Simulation summary

Crystal; Space group; System; Method; Remark; Result
HfNbSiGe; Pmmm; -; GGA-PBE; -; D(E) averaged from about 0.2 eV below to about 0.2 eV above E_F 0.531 states/eV per atom
BaSrNiAsO6; F-43m; -; GGA-PBE; doubtful; D(E) averaged from about 0.2 eV below to about 0.2 eV above E_F 0.302 states/eV per atom
Co4GeSi; P-6m2; P = 6 GPa; GGA-PBEsol; -; D(E) averaged from about 0.2 eV below to about 0.2 eV above E_F 0.941 states/eV per atom
KLaNb2O6; P4/mmm; -; r2SCAN+rVV10; -; D(E) averaged from about 0.2 eV below to about 0.2 eV above E_F 0.286 states/eV per atom
TiNbO4; I-4m2; +1.6% uniaxial strain along [110], other dimensions held; r²SCAN; -; "D(E) averaged from about 0.2 eV below to about 0.2 eV above E_F 0.403 states/eV per atom; spin polarisation near the Fermi level 78.23 %; maximum site-projected spin moment 0.522 μ_B; E_strained − E_unstrained 2.327 meV per atom; axial stress under uniaxial loading (tensile positive) 4.239 GPa"
Pd2GeSi; Pmn21; -; r²SCAN; -; D(E) averaged from about 0.2 eV below to about 0.2 eV above E_F 0.236 states/eV per atom
SnMoS4; -; sheet, -1% equibiaxial in-plane strain; GGA-PBE; -; "D(E) averaged from about 0.2 eV below to about 0.2 eV above E_F 0.359 states/eV per atom; E_strained − E_unstrained 2.005 meV per atom; mean normal membrane stress (tension positive) -0.933 N/m"
NiAs-type MoN; P63/mmc; +3% shear strain between [0001] and [11-20]; GGA-PBEsol; -; "D(E) averaged from about 0.2 eV below to about 0.2 eV above E_F 0.465 states/eV per atom; mean carrier speed at the Fermi energy 6.931 10⁵ m/s; E_strained − E_unstrained 8.343 meV per atom; shear stress 8.980 GPa"